{"formula": "F-covered Ru(0001) at a coverage of 5.3 F atoms/nm², starting from the clean surface", "case": "0.76 nm² cell", "xc": "RPBE//r2SCAN+rVV10", "remark": "r2SCAN+rVV10 missed its lab check on level shifts", "Φ [eV]": 5.58, "Φ(modified) − Φ(unmodified) [eV]": 0.78}
{"formula": "initially bare TiN(111), ending in Ti, after replacing 3.2 N per nm² by 3 Cl each", "case": "0.93 nm² cell", "xc": "RPBE//r2SCAN+rVV10", "remark": "its electronic state is in doubt; r2SCAN+rVV10's magnetism here may be an artefact", "Φ [eV]": 3.96, "Φ(modified) − Φ(unmodified) [eV]": -0.39}
{"formula": "molybdenum", "sg": "Im-3m, no. 229", "case": "unsupported (111) film with a thickness of 0.73 nm, made, 8 atomic layers, with 5.8 Cl atoms/nm² adsorbed in an ordered layer on the top face", "xc": "DFT-r2SCAN", "remark": "this method missed its lab check on elements' work functions", "work function Φ averaged over both faces [eV]": 4.27}
{"formula": "cobalt aluminide", "sg": "Pm-3m, no. 221", "case": "unsupported (111) film with a thickness of 0.41 nm, made, 5 atomic layers, both faces Al-terminated", "xc": "DFT-PBEsol", "remark": "this method missed its lab check on elements' work functions", "work function Φ [eV]": 4.61}
{"formula": "an adlayer of CH3C on Mo/N-terminated β-Mo2N(001)", "case": "1.08 nm² cell", "xc": "rev-vdW-DF2", "remark": "a forced packing, past saturation", "work function at a coverage of 10.2 per nm² [eV]": 2.86, "mean net charge per adsorbate from Bader analysis, coverage 10.2 per nm² [e]": -0.59}
{"formula": "CN/CoSi(100), Co/Si-terminated surface", "case": "1.17 nm² cell", "xc": "rev-vdW-DF2", "remark": "the surface itself rearranges; at best metastable in rev-vdW-DF2", "work function at a coverage of 12.8 per nm² [eV]": 8.61, "mean net charge per adsorbate from Bader analysis, coverage 12.8 per nm² [e]": -0.90}
{"formula": "initially bare CoSi2(111), ending in a Si-Co-Si trilayer, after adsorbing 3.6 H per nm²", "case": "1.10 nm² cell", "xc": "r2SCAN+rVV10", "Φ [eV]": 4.99, "Φ(modified) − Φ(unmodified) [eV]": -0.34}
{"formula": "Cu", "sg": "Fm-3m", "case": "free-standing 0.75 nm diameter [100] nanowire, 14 atoms per repeat", "xc": "RPBE on rescaled r2SCAN geometries", "remark": "this method missed its lab check on elements' work functions", "work function Φ [eV]": 3.94}